Fr2Pd3Te4 (Fmmm) was studied in PBEsol, where its theoretical smallest valence-to-conduction band gap at the same k-point equals 0.839 eV.

SnHgS₂ (R3̄m) was studied in PBEsol (remark: doubtful: the gap is so narrow that the bands may be crossed or inverted), where its theoretical smallest valence-to-conduction band gap at the same k-point equals 0.475 eV.